First-principles data

According to HSE06, extra N atom at an interstitial site near the SiO2/Si3N4 interface (on the amorphous SiO2 side of interface 2 at 1.1 Å, 1 N + 1 Si neighbours in the +1 state and 3 Si in the -3 state) (remark: one site in one model; a metastable level; its depth differs with its charge; this method missed its lab check; includes rebonding) has a vertical level above valence band of amorphous Si3N4 (charge +1 to 0) of 2.46 eV, a relaxation energy after the vertical transition (charge +1 to 0) of 1.68 eV and a mass-weighted displacement ΔQ between the charge states (+1/0) of 18.7 amu^½ Å.